Calculated properties

r²SCAN predicts that Zn₂CaSiH₂ (space group P-3m1) has a density of 3.74 g/cm³, an energy above competing phases of 85 meV/atom, a cohesive energy of 2.67 eV/atom and a states at Fermi level of 0.09 per eV per atom.
r²SCAN gives Pd₅Mg₃Li₅Ge₅ (space group R3m) a volume of 15.5 Å³ per atom.